First-principles data

Pd₉Pt₂Zn in #123 was studied in r²SCAN + SOC, where its anisotropy constant K equals 0.085 MJ/m³ and its magnetocrystalline energy equals 0.0086 meV per magnetic atom.
NbCo₃In₂ in #123 was studied in r²SCAN + SOC, where its anisotropy constant K equals 0.16 MJ/m³ and its magnetocrystalline energy equals 0.030 meV per magnetic atom.